At the GGA-PBEsol level, PtAuO2 in P2/m shows a density of states within about 0.2 eV of the Fermi level of 0.418 states/eV per atom.

At the GGA-PBEsol level, La2MnCuSi4 in Amm2 shows a volume of 18.3 Å³/atom.

According to r²SCAN, V2NbCu3 in P4/mmm has a volume of 13.2 Å³/atom.

At the HSE level, Rb2KHoF6 in I4/m shows a magnetic moment of 0.40 μB/atom.

At the SevenNet-l3i5 (machine-learned potential) level, MgWMn2B4 in Pmmm shows a volume of 9.7 Å³/atom.

According to r²SCAN, Y3GaO6 in Cmc21 has an electron effective mass of 0.48 m_e.

According to r²SCAN+rVV10, TcPt3O6 in Cmmm has a formation energy of -0.68 eV/atom.

Measurements on TiO2 (anatase, I41/amd) find a smallest direct gap of 3.5 eV. According to GW (G₀W₀@r²SCAN), baddeleyite TiO2 has a calculated smallest direct gap of 3.857 eV.

According to MS2, NaBaHgBi in F-43m ((111) biaxial strain, ε∥ = +1.5%, ε⊥ = 0) has a calculated smallest direct gap of 0.701 eV.

At the HISS level, ZrCoGe in Pnma (uniaxial ε_[010] = +2%, ε⊥ = 0) shows a density of states within about 0.4 eV of the Fermi level of 0.446 states/eV per atom.

According to GGA-PBEsol, wurtzite-derived BeSiN2 ((010) biaxial strain, ε∥ = -1.5%, ε⊥ = 0) has an electron effective mass of 0.46 m_e.

At the GGA-PBEsol level, Cu4SnGeTe6 in Cm (uniaxial strain ε = +1% along [010]) shows a volume of 27.2 Å³/atom.